With r²SCAN, we obtain for an O vacancy near the interface of amorphous HfO2 on amorphous InGa3Zn2O8 (1.4 Å into the amorphous InGa3Zn2O8 from interface 1) (remark: one site in one model; shallow levels aren't counted; includes a wider rearrangement of the stack; a lower structure may be missing) a stable charge state across the a-InGa3Zn2O8 band gap of 2 e.
With HSE, we obtain for interstitial hydrogen near the interface between amorphous Al2O3 and the underlying amorphous InGa3Zn2O8 (within amorphous InGa3Zn2O8, 6.4 Å off interface 1, attached to 1 O in charge state q = +1, to 2 Zn in charge state q = -1) (remark: one site in one model; shallow levels aren't counted) a stable charge state across the a-InGa3Zn2O8 band gap of 1 e.